Computed values

InPd₄Sr in F4̄3m; r2SCAN; Sr 4d partial density of states at the Fermi level per eV per Sr atom 0.16; Pd 4d partial density of states at the Fermi level per eV per Pd atom 0.49; In 5s partial density of states at the Fermi level per eV per In atom 0.080; In 5p partial density of states at the Fermi level per eV per In atom 0.16
CaPd4As2 in P42/mnm; r2SCAN; real part of the dielectric constant at a wavelength of 633 nm -6.8; imaginary part of the relative permittivity at 633 nm 15